Simulation summary

[PBEsol on HSE06 geometries] HfO2 (space group Pca21), Ti on Hf's site next to interstitial O, charge +1, spin 1/2, about C1 symmetry, nucleus: O with 3 Hf at 2.05 to 2.13 Å and 1 Ti at 2.70 Å, 2.52 Å from the atom with the most spin (remark: this charge is never the stable one; the electron may be partly the host's own): a_iso(¹⁷O) = -7.93 MHz, anisotropic ¹⁷O hyperfine coupling constant b (A∥ = a + 2b) = -5.78 MHz, CQ(¹⁷O) = -1.20 MHz, Voronoi spin population of the atom = 0.035 electrons